* wurtzite ZnO, As-for-O substitution, charge state -1: PBEsol on-site spring constant k_min of arsenic in the most compliant direction 14.4 eV/Å², intermediate principal value of the onsite force-constant tensor Φ_ii of the arsenic atom 14.4 eV/Å², on-site spring constant k_max of arsenic in the direction of greatest stiffness 14.6 eV/Å²
* polar orthorhombic (Pca21) HfO2 with Ni on 3.12% of the cation sites and compensating vacancies on 1.56% of the O sites, no applied stress, one quasirandom Hf31NiO63 supercell, single-domain homogeneous reversal by way of the T phase (P4_2/nmc): r2SCAN+rVV10 (remark: the tetragonal structure is distorted) average anion displacement relative to the cations 0.542 Å, effective anion charge averaged over the switching path -1.95 e
* amorphous InGaZnO4 cooled from the melt at 3 K/ps, O atom (bonded to 1 In, 1 Ga and 1 Zn; 3.59 Å from the defect) at an O vacancy (charge 0; the missing O was bonded to 3 In and 1 Zn; nearest metals Zn at 1.7 Å, In at 1.8 Å, In at 2.6 Å, In at 3.1 Å and In at 3.3 Å): r2SCAN (remark: not checked against measurements; a learned potential made the glass; with the core hole its sign may differ) initial-state O 1s core-level shift (CLS) from the mean O binding energy in the defect-free film -0.24 eV, initial-state O 1s core-level binding energy shift relative to the same atom in the defect-free structure -0.20 eV
* an adlayer of atomic F on Si-terminated CoSi2(111), 1.12 nm² cell: RPBE//rev-vdW-DF2 (remark: not checked against measurements; the surface itself rearranges) average formation energy per adsorbate at a coverage of 13.5 nm⁻², relative to gas-phase F2 -3.48 eV
* cubic Y2O3 (space group #206), interstitial H atom adjacent to an Al-for-Y substitution, charge +1, C1 symmetry, local vibrational mode: the 3rd highest of 6, a bend or wag of H across its bond to O: r2SCAN (remark: the structure may be metastable in r2SCAN) vibrational frequency in the harmonic approximation 809 1/cm
* amorphous In-Ga-Zn-O (In:Ga:Zn = 4:2:3), O atom (neighbours Ga at 1.92 Å (which has 3 O), Ga at 2.02 Å (5 O), In at 2.19 Å (6 O), In at 2.22 Å (6 O); 2.96 Å from the defect) at an O vacancy (charge +1; the missing O was bonded to 1 In, 1 Ga and 1 Zn; nearest metals Ga at 1.7 Å, Zn at 1.9 Å, In at 2.1 Å, In at 3.2 Å and Ga at 3.3 Å): r2SCAN (remark: not checked against measurements; a learned potential made the glass; this form is never the stable one in HSE06) ¹⁷O Fermi contact term -32.9 MHz, smallest-magnitude ¹⁷O A-tensor principal component -26.1 MHz, ¹⁷O HFC tensor principal value of intermediate magnitude -26.2 MHz, largest-magnitude principal value of the ¹⁷O hyperfine tensor -46.6 MHz
* N on O's site in amorphous In-Ga-Zn oxide (In:Ga:Zn = 1:1:2), at an O site originally bonded to Ga at 1.80 Å, Ga at 1.88 Å, Zn at 1.96 Å, Fermi level at the conduction band minimum, against ½N2 and ½O2: r2SCAN (remark: a learned potential made the glass; not checked against measurements, and a related check on crystals missed; one site in one model) defect formation energy, q = +1 5.48 eV, defect formation energy, q = -1 3.64 eV
* dissociative attachment process e + NI3 → I⁻ + NI2 in the gas phase: B2GP-PLYP-D3(BJ)//ωB97X-D3(BJ) (remark: not checked against measurements) thermochemical onset at 0 K -1.84 eV
* DMAC (AlMe2Cl) on bare GaP(110), not dissociated, surface concentration 0.80E14 cm-2: HSE06-D3//r2SCAN+rVV10 (remark: the same calculation in r2SCAN+rVV10 missed its lab check) adsorption energy referenced to ½ [Me2AlCl]2 -1.30 eV
* N1 Nb2 (space group #162), Ni-for-N substitution, lowest-energy inequivalent site: PBEsol on r2SCAN geometries (remark: not checked against measurements) E_sol(Ni) vs. bulk Ni and N2 5.60 eV
* a-In-Ga-O (cation ratio In:Ga = 1:2), Ga atom (bonded to 4 O; 2.62 Å from the defect) at interstitial H (charge +1; as a hydroxyl; nearest metals Ga at 2.4 Å, In at 2.5 Å, Ga at 2.6 Å, In at 2.7 Å and Ga at 2.8 Å): HSE06 on r2SCAN geometries (remark: such values missed their lab check; a learned potential made the glass) ⁷¹Ga quadrupole coupling C_Q (eQV_zz/h) -13.3 MHz
* amorphous In-Ga-Zn oxide (In:Ga:Zn = 1:3:6), O atom (bonded to 1 Ga and 2 Zn; 3.68 Å from the defect) at interstitial H (charge +1; as a hydroxyl; nearest metals Zn at 2.5 Å, Zn at 2.7 Å, In at 2.7 Å, Zn at 2.7 Å and Ga at 2.8 Å): r2SCAN (remark: such values missed their lab check; a learned potential made the glass; includes a lasting rearrangement of the glass) ¹⁷O quadrupolar coupling constant C_Q 3.45 MHz, η_Q 0.49
* polar orthorhombic (Pca21) ZrO2 with Sr on 3.12% of the cation sites and compensating vacancies on 1.56% of the O sites, (111) film at +2% biaxial strain, one quasi-random Zr31SrO63 cell, uniform polarization reversal with the polar and spacer layers swapping roles: r2SCAN (remark: the same calculation in r2SCAN+rVV10 missed its lab check; real films switch at far lower fields) intrinsic switching field from the maximum slope of the energy path, forward 5.2 MV/cm, intrinsic switching field from the maximum slope of the energy path, backward 5.5 MV/cm
* an adlayer of CH3 on Mo/Si-terminated tetragonal MoSi2(110), 1.25 nm² cell: rev-vdW-DF2 (remark: the surface itself rearranges; a forced packing, past saturation) work function at a coverage of 11.2 per nm² 3.96 eV, adsorbate Bader charge, averaged over the adlayer, at 11.2 adsorbates/nm² -0.55 e, work function at a coverage of 12.0 per nm² 4.01 eV, adsorbate Bader charge, averaged over the adlayer, at 12.0 adsorbates/nm² -0.53 e
* (111)-oriented Si with 100% of its top-layer atoms carrying one OH apiece, etch step (*Si)3Si(OH) + HBr(g) → (*Si)3SiBr + H2O(g) (HBr replacing OH), cell area 1.15 nm²: HSE06-D3(BJ)//r2SCAN+rVV10 (remark: not checked against measurements) energy of the separated products relative to the separated reactants -0.44 eV, final-state energy relative to the separated reactants (products still adsorbed) -0.59 eV, desorption energy of the gas-phase product 0.15 eV
* a-SiCN:H with 21 at.% H (modeled as Si46N32C26H28), one NO molecule: r2SCAN on r2SCAN+rVV10 geometries (remark: not checked against measurements; the glass is a bond-switching model; the search can miss sites where the gas takes an electron or reacts; for the intact gas, which may also react with the glass; in some cells the gas is partly an ion, which semilocal DFT favours, or another electronic state may be lower) binding energy at the deepest site in the host (free gas as zero, negative if bound, median across 5 cells) -0.11 eV
* Pt1 Si1 (space group #62), Cl-for-Si substitution: r2SCAN + defect scattering theory (remark: not checked against measurements; the crystal distorts easily, so it may depend on the cell) average residual resistivity per at.% over crystal directions, dilute limit 51.7 μΩ cm per at.%
* (101)-oriented alpha-cristobalite SiO2 with 4.9 Q3 Si-OH surface sites per nm², band of the Si-O stretch of OH bonded to Hf and Si (mixed with the motion of the slab's own bonds; one mode per cell) at the reacting site before the step Hf-O-H* + SiCl4 → Hf-O-SiCl3* + HCl (earlier: HfCl4 binds at O-H and loses Cl as HCl, then H2O replaces the grafted group's Cl with OH, releasing HCl (three times)), 1.6 nm² surface cell: rev-vdW-DF2 (remark: such values missed their lab check in r2SCAN+rVV10) vibrational frequency in the harmonic approximation 835 1/cm
* HfCl(OH) → Hf(OH) + Cl (gas phase): B2GP-PLYP-D3(BJ)//ωB97X-D3(BJ) (remark: not checked against measurements; the spin-orbit correction may lower a closed shell slightly too much) ΔE_diss(0 K) 5.24 eV
* amorphous In-Ga-Zn-O (In:Ga:Zn = 4:1:1), In atom (neighbours O at 2.08, 2.12, 2.18, 2.20, 2.23 and 2.37 Å; nearest metal Zn at 3.15 Å; 2.9 Å from the defect) at interstitial H (charge +1; as a hydroxyl; nearest metals In at 2.4 Å, In at 2.8 Å, In at 2.8 Å, In at 2.9 Å and Ga at 3.0 Å): HSE06 ΔSCF on r2SCAN geometries (remark: not checked against measurements; a learned potential made the glass; without the cell's charged background, about 0.2 eV higher per unit of positive charge) indium 3d core-level binding energy minus its mean value in the film without defects -0.17 eV
* cubic diamond (C), C self-interstitial adjacent to the C self-interstitial, charge -1, spin 1/2, about C1 symmetry, nucleus: C with 4 C at 1.53 to 1.55 Å, 2.4 Å from the atom with the most spin: HSE06 A_iso(¹³C) 31.8 MHz, b(¹³C) (where A∥ = a + 2b) 1.82 MHz, spin-up minus spin-down electron count in the atom's Voronoi cell 0.021 electrons, s-projected spin magnetization within the atom's PAW sphere 0.004 electrons, PAW-sphere p spin population of the atom 0.009 electrons
* CH3C(CH2)NC(CH3)NC(CH2)CH2* → CH3C(CH)NC(CH3)NC(CH2)CH2* + H* on Cu(111): optB88-vdW//rev-vdW-DF2 (remark: not checked against measurements) ΔE_rxn (species adsorbed separately) 0.48 eV
* amorphous Ta2O5 with 4.7 OH per nm², reaction O-H* + HfCl4 → O-HfCl3* + HCl at a full inhibitor layer of bis(dimethylamino)dimethylsilane (bound by SiMe2(NMe2)2 + H* → SiC4H12N* + C2H7N; 3.1 per nm²), 1.27 nm² cell, gas at 10 Pa: transition-state theory on HSE06-D3(BJ)//r2SCAN+rVV10 (remark: not checked against measurements; an unconfirmed saddle; one patch of a glass that a learned potential made; the slab has a lower form; with estimated vibrations) Arrhenius E_a of the reaction from the adsorbed state at 250 °C 1.19 eV, lg(k/s⁻¹) for the reaction starting from the adsorbed state, 250 °C -0.6, decadic logarithm of the reaction probability per incident molecule at 250 °C -13.1
* hydroxylated (0001) surface of α-Al2O3 at a bridging OH coverage of 15.3 nm⁻², band of the O-H stretch of weakly hydrogen-bonded OH bonded to two Al (2 modes per cell) at the reacting site after the step O-H* + SiMe3(NMe2) → O-SiMe3* + HNMe2, 1.4 nm² surface cell: r2SCAN+rVV10 (remark: such values missed their lab check in r2SCAN+rVV10; the product may have lower forms; rough for a hydrogen-bonded group) anharmonic wavenumber estimated from a Morse potential 3672 1/cm